{"formula": "lanthanum dititanate pyrochlore", "case": "(110)-oriented surface", "xc": "r²SCAN+rVV10", "surface energy σ [J/m2]": 1.62}
{"formula": "Fe14CoAl", "sg": "Cmmm", "xc": "r²SCAN", "bulk modulus [GPa]": 173}
{"formula": "monoclinic Cu₂Al₂TeS₃", "sg": "C2, #5", "xc": "r²SCAN+rVV10", "volume per atom [Å³ per atom]": 20.1}
{"formula": "orthorhombic Mg₄ZnSe₅", "sg": "Cmc2₁, #36", "xc": "r²SCAN", "volume per atom [Å³ per atom]": 25.5}
{"formula": "HoMgNi", "sg": "P-62m", "xc": "GGA-PBEsol", "remark": "4f moments left out", "total magnetic moment per atom [μB/atom]": 0.00}
{"formula": "distorted rutile molybdenum dioxide", "case": "(010)-oriented surface", "xc": "r²SCAN", "surface energy σ [J/m2]": 1.68}
{"formula": "triclinic In₈As₈OS₃₁", "sg": "P1, #1", "xc": "HSEsol", "total magnetic moment per atom [μB/atom]": 0.00}
{"formula": "orthorhombic Hf₂ZrAlN", "sg": "Cmcm, #63", "case": "(010)-oriented surface", "xc": "r²SCAN", "surface energy σ [J/m2]": 2.29}